BEEF-vdW on rev-vdW-DF2 geometries gives an ordered monolayer of the carboxylic acid C13H26O2 (R-COOH → RCOO* + ½ H2, R = dodecyl) on pristine (111) facet of Cu (4.55 molecules/nm², 1 per cell) (remark: this kind of calculation missed its lab check; such changes were mostly too negative) a work function change upon coating of -0.88 eV.